{"compound": "SrNi₂Si₄", "space_group": "Fddd", "method": "DFT-PBE", "lattice parameter along the a axis [Å]": 5.057, "unit-cell parameter b [Å]": 9.670, "cell length c [Å]": 21.08}
{"compound": "SnHfSiO₆", "space_group": "P2", "system": "+1% (001) biaxial strain", "method": "MACE-MPA-0 (machine-learned potential)", "strain-induced change in total energy [meV per atom]": 1.145, "average in-plane stress (tensile positive) [GPa]": 0.917}